Simulation summary

Formula & Space group & Functional & Result \\
\hline
orthoferrite YbFeO₃ & - & LDA & spin magnetic moment μS on the ytterbium atom 0.57 μ_B; spin magnetic moment μS on the iron atom 1.11 μ_B \\
YbVO₄ & No. 141 & HSE06 & spin magnetic moment μS on the ytterbium atom 0.99 μ_B \\